Compound; Symmetry; measured; Method; Remark; Enthalpy of formation [eV atom⁻¹]
α-titanium(III) chloride; R-3; formation enthalpy -172.5 kcal/mol (BiI3 type, 298 K); PET-OMat-S (machine-learned potential); doubtful: it includes the strain energy of another functional's geometry; -1.79
tetragonal Sr₄HfZr₃O₁₂; P4/m; -; MACE-MPA-0+D3(BJ) (machine-learned potential); -; -3.52